DFT results

1. Li2SnSeS2 (space group Cmc21), (110) surface: r²SCAN+rVV10 surface formation energy 0.54 J/m2
2. tetragonal Pb3SnTe4 (space group No. 123), (001)-oriented surface: r²SCAN+rVV10 surface formation energy 0.35 J/m2